Calculated properties

Within DFT-r2SCAN, a pair of substitutional cobalt (replacing copper) and interstitial nitrogen atoms in Cu (space group Fm-3m) (108-site supercell, 1.79 Å apart, sharing 4 host neighbours, N beside 5 Cu) (remark: the functionals find different magnetic states; a lower filling of the d orbitals may be missing) is found to have a magnetic moment on the Co atom of 1.56 Bohr magnetons and a magnetic moment on the N atom of 0.06 Bohr magnetons.

Co diffusing interstitially in Nb1 Si2 (space group P6_222) was studied in RPBE on r2SCAN geometries, where its Co magnetic moment at the saddle point equals 0.29 Bohr magnetons.

Cobalt as a solute on the (0001) face of Ru (space group P6_3/mmc) (unreconstructed, with the A step (close-packed, with a square microfacet), on the vicinal (01-19) surface with terraces 10.5 Å wide on average, between A and B steps in turn, one Co per 8.1 Å of step, with Co attached to the step as an adatom) was studied in LDA on rescaled PBEsol geometries, where its magnetic moment on the Co atom equals 1.1 Bohr magnetons.